Computed values

crystal & symmetry & case & functional & remark & ΔE$_{sub}$ [eV] \\
\hline
ordered Hf$_{0.5}$Zr$_{1.5}$AlC & P3m1 & $\mathrm{Ge_{C}}$ center (next to 6 Zr), 1 in 8 & PBEsol & - & 2.95 \\
Na$_2$H$_4$NiSe$_2$O$_{10}$ & P-1 & $\mathrm{Te_{Se}}$ center, 1 in 4 & HSE06 & doubtful: two programs disagree under PBEsol & 0.13 \\
Ag2Sn & C2/m & Si substituting for Sn, 1 in 12 & r²SCAN & - & 0.82 \\
AuCu$_3$ & I4/mmm & $\mathrm{Cd_{Cu}}$ center (site 1 of 2), 1 in 24 & r²SCAN & - & 0.18 \\
ordered Ga$_{0.75}$Al$_{0.25}$Se$_{0.625}$S$_{0.375}$ & P3m1 & $\mathrm{Te_{S}}$ center (site 2 of 3), 1 in 9 & vdW-DF & doubtful: it includes the strain energy of another functional's geometry & 0.86 \\
ordered In$_{0.25}$Ga$_{0.75}$As$_{0.5}$Sb$_{0.5}$ & C2 & $\mathrm{Ti_{In}}$ center, 1 in 4 & mBEEF & doubtful: it includes the strain energy of another functional's geometry & 0.46 \\
In$_3$Ga$_3$As$_4$Sb$_2$ & Pmm2 & $\mathrm{Sn_{Sb}}$ center (next to 4 In), 1 in 4 & r²SCAN & doubtful & 0.68 \\
Ta$_3$Zn$_2$N & P4$_1$32 & $\mathrm{C_{N}}$ center, 1 in 4 & HSE06 & doubtful: it includes the strain energy of another functional's geometry & 1.27 \\
TiS$_2$ & I4$_1$/amd & $\mathrm{Te_{Ti}}$ center, 1 in 8 & r²SCAN & - & 4.79 \\
B1 ZrC & - & $\mathrm{Ca_{Zr}}$ center, 1 in 16 & PBEsol & - & 4.33 \\
Ag5SbS4 & Cmc21 & Pb substituting for Sb, 1 in 4 & PBEsol & - & 0.00 \\
SiO2 & C2/m & Li substituting for Si (site 1 of 2), 1 in 12 & r²SCAN & - & 10.16 \\
kesterite Cu2ZnSnSe4 & I-4 & Zr substituting for Cu (site 2 of 2), 1 in 10 & r²SCAN+D3(BJ) & doubtful & -0.33 \\
fcc Pd & - & $\mathrm{Li_{Pd}}$ center, 1 in 27 & PBEsol & - & -1.06 \\
Pb3Sn3SSe5 & P3m1 & Bi substituting for Sn (site 2 of 3), 1 in 12 & HSE06 & doubtful & 0.70 \\
Sn$_2$TiO$_4$ & P4$_2$/mbc & $\mathrm{Ta_{Sn}}$ center, 1 in 8 & r²SCAN & doubtful: a missing or small moment may come from starting with too little spin, or none & 0.68 \\
Ti$_2$Ru$_3$RhAl$_2$ & Pmm2 & $\mathrm{W_{Ru}}$ center (next to 2 Al, 2 Rh, 4 Ru and 6 Ti), 1 in 12 & OFR2 & doubtful: it includes the strain energy of another functional's geometry & 2.40 \\
ordered RhGa$_{0.25}$Al$_{0.75}$ & P4/mmm & $\mathrm{Ru_{Rh}}$ center, 1 in 16 & PET-OMAD-S (machine-learned potential) & - & 0.50 \\
Ruddlesden-Popper Ba2ZrO4 & I4/mmm & Sr substituting for Zr, 1 in 5 & r²SCAN+rVV10 & - & 8.56 \\
MgLa$_3$Pt$_2$AuIn$_2$ & Amm2 & $\mathrm{Ge_{In}}$ center, 1 in 8 & r²SCAN & - & 0.15 \\
Ba5Al5P & P-6m2 & Y substituting for Ba (9-fold site), 1 in 15 & rev-vdW-DF2 & doubtful: it includes the strain energy of another functional's geometry & 0.48 \\
ordered Cd$_{0.5}$Hg$_{0.25}$Zn$_{0.25}$S & P-4m2 & $\mathrm{P_{S}}$ center (next to 2 Cd and 2 Hg), 1 in 16 & PET-OMat-S (machine-learned potential) & - & 1.44 \\
Cu3Au-type Pd$_3$Sn & - & $\mathrm{Si_{Sn}}$ center, 1 in 8 & optB88-vdW & doubtful: it includes the strain energy of another functional's geometry & 0.69 \\
Cs$_2$PbCrCl$_6$ & I4/m & $\mathrm{Bi_{Pb}}$ center, 1 in 4 & MACE-MPA-0 (machine-learned potential) & - & 1.37 \\
Zr$_3$AlS & Cmcm & $\mathrm{Hf_{Zr}}$ center (15-fold site), 1 in 18 & HSE06 & - & 0.25 \\
TaNb3AsP3 & Cm & N substituting for P (site 5 of 6), 1 in 12 & PBEsol & doubtful: it relaxed to a cell whose proportions differ from the given one's by over 8% & 1.42 \\
Ta$_5$VPt$_2$ & P-4m2 & $\mathrm{Pd_{Pt}}$ center, 1 in 8 & r²SCAN & - & 1.22 \\
Ag3Cu2 & P4mm & Pt substituting for Cu (site 4 of 4), 1 in 16 & LDA & doubtful: it includes the strain energy of another functional's geometry & -0.55 \\
scheelite-type CaMoO$_4$ & - & $\mathrm{Cr_{Ca}}$ center, 1 in 4 & PBEsol & - & 5.54 \\
CuGaO$_2$ & Pna2$_1$ & $\mathrm{S_{O}}$ center (site 2 of 2), 1 in 16 & MACE-MPA-0+D3(BJ) (machine-learned potential) & - & 1.44 \\
Ca$_2$Zn$_3$Al & P6$_3$/mmc & $\mathrm{Au_{Zn}}$ center, 1 in 18 & HSE06 & - & -0.99 \\
ordered In$_{0.6}$Ga$_{0.4}$N & I-4m2 & $\mathrm{P_{N}}$ center (next to 4 Ga), 1 in 25 & r²SCAN & - & 1.10 \\